DFT results

| Formula | Space group | Case | Functional | Remark | Result |
|---|---|---|---|---|---|
| Sc4C2SSe | P-6m2 | Si substituting for C, 1 in 8 | HSE06 | - | near-Fermi-level density of states (DOS, window half-width ≈ 0.4 eV) 0.053 states/eV per atom |
| YCuSTe | P2₁/c, #14 | (100) slab, 12.4-Å-thick slab | HSE06 | - | average nearest-neighbour interatomic distance 2.457 Å; z_max − z_min of the slab's atomic positions 11.76 Å; minimum atomic pair distance r_min 2.262 Å |
| SrLaIr | P3m1 | Gd substituting for La, 1 in 9 | PBEsol | - | cell parameter a 4.188 Å; c-axis length 6.748 Å; ⟨d⟩ from the doped site to its 3 NNs 2.724 Å; ΔV_atom/V_atom -0.719 % |
| Mg₆Pt₂Ag | P3̄m1, #164 | (101̄1) slab, 7.2-Å-thick slab | r2SCAN | - | electron work function 3.50 eV |
| Sc₅Pd₂As | Fmmm, #69 | neutral Sc vacancy (11-fold site), pure-element reservoirs, 32-atom supercell | PBEsol | - | formation energy 2.29 eV |
| Hf₂ZrNi₄Sb₄ | I4̄2m, #121 | neutral Ni vacancy, pure-element reservoirs, 33-atom supercell | PBEsol | - | formation energy 1.43 eV |
| HfCuGeSi | P4/nmm, #129 | neutral Hf self-interstitial, 32 atoms/cell | r2SCAN | - | near-Fermi-level density of states (DOS, window half-width ≈ 0.4 eV) 0.252 states/eV per atom |
| CeP2 | P21/c | (010) surface, 6.2 Å film | PBEsol+SOC | - | net magnetic moment μ 0.10 μB/atom |
| Sc₂InN₃ | Pmmm, #47 | neutral In vacancy, pure-element reservoirs, 24-atom supercell | SOGGA11 | - | formation energy 5.86 eV |
| Ti₃RuZn₂ | P4/mmm, #123 | (110) slab, 10.9-Å-thick slab | PBEsol | - | electron work function 4.44 eV |
| Sn₃GeSSe₇ | Cm, #8 | 2D slab, 2L | rVV10 | - | calculated E_gap 0.26 eV |
| Ca2Pd3 | P4/mbm | (100) surface, 7.0 Å film | PBEsol | - | near-Fermi-level density of states (DOS, window half-width ≈ 0.2 eV) 0.406 states/eV per atom |
| ordered Ba₀.₅Ca₀.₅N₂ | C2, #5 | neutral Ca vacancy, 24 atoms/cell | HSE06 | - | near-Fermi-level density of states (DOS, window half-width ≈ 0.4 eV) 0.354 states/eV per atom |
| Sc₂ZrGa₂ | - | (101) surface slab, around 12 Å in thickness, indices relative to the ordered structure's axes, outermost Ga exchanged for Sn | r2SCAN | - | near-Fermi-level density of states (DOS, window half-width ≈ 0.2 eV) 1.021 states/eV per atom |
| Na₂SrSnCl₆ | R3, #146 | Zn at the Na position (site 1 of 2), substituted fraction x = 1/8 | HSE06 | - | calculated largest gap near EF 2.423 eV; calculated energy separation between the highest filled and lowest empty states 1.680 eV; total spin moment ms of the cell 1 Bohr magnetons; highest spin moment of any atom 0.460 Bohr magnetons |
| Ni₂Cu₇ | P6̄2m, #189 | - | EAM (force field) | - | elastic modulus C44 19.91 GPa; ν_VRH 0.371 |
| Rh3CoAl4 | P4/mmm | Pb substituting for Al (8-fold site), 1 in 16 | optB86b-vdW | doubtful | total spin moment ms of the cell 1.552 Bohr magnetons |
| BaSrNiF6 | P3m1 | - | PBEsol+DMFT | - | largest long-lived d-shell local moment in the paramagnetic state 1.928 Bohr magnetons; largest unscreened (instantaneous) d-shell local moment 1.946 Bohr magnetons |
| PdAl₃ | Pnma, #62 | (100) slab, 13.4-Å-thick slab | PBEsol | - | surface energy γ 1.62 J/m^2 |
| Ag₂CdSiSe₂Te₂ | Fmm2, #42 | - | PBEsol | without LO-TO splitting | highest phonon wavenumber at q = 0 (without LO–TO splitting) 368 cm^-1 |
| TaWS₂Te₂ | P6̄m2, #187 | - | LDA | - | formation energy per atom -0.65 eV/atom |
| RaCd₂P₂ | P3̄m1, #164 | - | PBEsol | - | Debye temperature ΘD from the average sound velocity 250.2 K |
| Hf₃Ti₂Ge₃ | P6₃/mcm, #193 | Si at the Ge position, substituted fraction x = 1/12 | r2SCAN | - | substitutional energy -0.16 eV |
| MoSeTe | - | Bi at the Te position in a sheet, substituted fraction x = 1/12 | HSE06 | - | calculated largest gap near EF 0.865 eV; total spin moment ms of the cell 1 Bohr magnetons; highest spin moment of any atom 0.433 Bohr magnetons |
| CrIrPt₂ | P4/mmm, #123 | - | r2SCAN | - | cell parameter a 3.854 Å; c-axis length 3.882 Å |
| PtCu₂Al | F4̄3m, #216 | (110) slab, 6.3-Å-thick slab | HSE06 | doubtful: it includes the strain energy of another functional's geometry | surface energy γ 1.47 J/m^2 |
| Cu₃Al | P3m1, #156 | (112̄0) slab, 6.6-Å-thick slab | r2SCAN+D4 | - | surface energy γ 1.70 J/m^2 |
| Ga₆Ge₅ | R3̄c, #167 | neutral Ge vacancy (6-fold site), Ga-rich case, periodic cell with 44 atoms | LDA | doubtful: it includes the strain energy of another functional's geometry | formation energy 1.50 eV |
| ScZr₂Fe | P4mm, #99 | Hf at the Zr position (13-fold site), substituted fraction x = 1/16 | MS-B86bl | - | near-Fermi-level density of states (DOS, window half-width ≈ 0.4 eV) 0.856 states/eV per atom |
| TaSi2 | P3212 | Ag substituting for Si, 1 in 18 | r2SCAN | - | near-Fermi-level density of states (DOS, window half-width ≈ 0.4 eV) 0.260 states/eV per atom |
| MgTaPd₆ | P4/mmm, #123 | - | r2SCAN | - | near-Fermi-level density of states (DOS, window half-width ≈ 0.4 eV) 0.489 states/eV per atom |
| ordered Cd₀.₈₇₅Zn₀.₁₂₅Te | P3m1, #156 | - | r2SCAN | - | cell parameter a 4.589 Å; c-axis length 30.21 Å |